Simulation summary

Formula	Case	Theory	Remark	Proportion of the band due to the named motion [%]
OH-terminated α-cristobalite SiO2(101) with 4.9 single Si-OH groups per nm²	band of the Zr-O stretch of OH bonded to Zr (mixed with the bend of OH bonded to Zr; 2 modes per cell) at the reacting site before the step Zr-O-H* + HfCl4 → Zr-O-HfCl3* + HCl (earlier: ZrCl4 binds at O-H and loses Cl as HCl, then H2O replaces the grafted group's Cl with OH, releasing HCl (three times)), cell area 1.6 nm²	r2SCAN+rVV10	less sure, as it couples to atoms that were held	60
β-Si3N4(0001) with NH2 and NH coverages of 6.0 and 6.0 nm⁻²	band of the twist of CH2 bonded to C and N (mixed with the rock of CH3 bonded to C; one mode per cell) at the reacting site after the step N-Hf(NH2)(NEtMe)2* + NH3 → N-Hf(NH2)2(NEtMe)* + HNEtMe (earlier: Hf(NEtMe)4 binds at N-H and loses NEtMe as HNEtMe, then NH3 replaces the grafted group's NEtMe with NH2, releasing HNEtMe), cell area 1.5 nm²	r2SCAN+rVV10	the product may have lower forms	74
a-InGaZnO4 with 6.9 surface OH sites per nm²	band of the rock of CH3 bonded to C (mixed with the twist of CH2 bonded to C and Zn; the lower in wavenumber of 2 such; 2 modes per cell) at the reacting site before the step O-H* + O-ZnEt* → (O)2Zn* + C2H6 (earlier: ZnEt2 binds at O-H and loses Et as C2H6), cell area 1.2 nm²	r2SCAN+rVV10	one small patch, and a learned potential made the glass	46